With DFT (PBEsol), we obtain for KAlMo2O8 (potassium aluminum molybdate) [P-3m1, No. 164] (pressure: 6 GPa) a total (electronic + ionic) dielectric constant of 6.7.
With PET-OMat-S (machine-learned potential), we obtain for Ru2GeSi [P21, No. 4] (uniaxial [010] strain of -0.75%) a mean atomic volume of 13.9 A^3/atom.
With DFT (PBE), we obtain for Al4As3P [P-43m] an elastic stiffness coefficient c44 of 53.06 GPa, a Poisson's ratio (Voigt–Reuss–Hill average) of 0.256, a hardness (Vickers, empirical estimate) of 6.244 GPa, a longitudinal sound speed in the polycrystalline material of 6.184 km s⁻¹, a transverse sound velocity vt of the polycrystalline aggregate of 3.541 km s⁻¹ and a Debye temperature (elastic) of 412.5 K.
With TPSS, we obtain for Cu2TlS2 [I4/mmm] an average DOS within approximately ±0.2 eV of the Fermi level of 0.577 states/eV per atom.
With HSE06@PBE, we obtain for Ca3BiPO8 [R3m, No. 160] a computed lowest direct band-gap energy E_dir of 3.132 eV.
With DFT (r2SCAN), we obtain for Sc2InGaS6 [P-6m2, No. 187] a computed electronic band gap of 0.53 eV.
Calculations on Ge3Si3N8 [Imm2] (+2.25% biaxial strain in the (100) plane) with DFT (r2SCAN) yield a maximum first-shell bond length around silicon of 1.956 Å and an ε⊥ (normal to the (100) plane) of -0.733 %.
With Stillinger-Weber (force field), we obtain for an isolated sheet of WS2 (tungsten disulfide) (biaxial strain ε∥ = -0.75%) an E(ε) − E(0) of 1.578 meV per atom and an average in-plane stress (tensile positive) of -1.213 N/m.
Calculations on Ti2GaSi [P63/mmc] with PET-OMAD-S (machine-learned potential) yield an elastic stiffness coefficient c44 of 88.76 GPa.
Calculations on HgCd2SeTe2 [I-4m2] with PET-OMat-S (machine-learned potential) yield a lowest q = 0 optical phonon frequency ν_opt (minus sign if imaginary) of 27.49 1/cm.
Calculations on NiPt [P-6m2, No. 187] (uniaxial [0001] strain of +1.2%) with DFT (LDA) yield a computed electronic band gap of 0.00 eV. Experimentally, unstrained Pt0.5Ni0.5 (alloy, disordered fcc, Fm-3m) has a band gap of 0 eV (a metal, no gap).
Calculations on Zr4TaC5 [I4/mmm, No. 139] with MS2 yield an average DOS within approximately ±0.2 eV of the Fermi level of 0.186 states/eV per atom.